Calculated properties

formula & symmetry & case & functional & remark & result & expt. \\
\hline
Y$_{3}$SiN$_{4}$Br & P-43m, cubic & +3% shear, axes [110] and [001] & GGA-PBE & doubtful & mean electron mass 1.19 m_e & - \\
MgSnCTe & R3m, rhombohedral & - & PET-MAD-S 1.6 (machine-learned potential) & without LO-TO splitting & top optical phonon 631 cm-1 & - \\
TaMo$_{2}$ & P-3m1, trigonal & - & GGA-PBEsol & - & lowest optical phonon at the zone centre (negative if imaginary) 166.9 cm⁻¹ & - \\
tiemannite (HgSe) & - & - & PBE0 & - & calculated band gap 0.53 eV & band gap 0.0 eV (zero-gap material) \\